Within hybrid DFT (HSE06), a Si atom (bonded to 3 O at 1.62 to 1.66 Å and 1 Si at 2.55 Å; 1.4 Å from the defect's centre; 5.1 Å into the amorphous SiO2 from the interface) at an O vacancy (charge 0; 3.8 Å into the amorphous SiO2 from the interface) in a stack of SiO2 on Si(111) (remark: one small model of the interface) is found to have a ground-state intrinsic atomic orbital (IAO) charge on the silicon atom of 1.40 e.
Within hybrid DFT (HSE06), a Si atom (bonded to 4 O at 1.56 to 1.76 Å; 0.0 Å from the defect's centre; 4.3 Å into the amorphous SiO2 from the interface at the Si face (0001) of 4H-SiC) at a Si dangling bond (backed by three O) (charge +1; 4.3 Å into the amorphous SiO2 from the interface at the Si face (0001) of 4H-SiC) in a stack of SiO2/4H-SiC stack with (0001) and (000-1) interfaces (remark: one small model of the interface) is found to have a ground-state intrinsic atomic orbital (IAO) charge on the silicon atom of 1.84 e.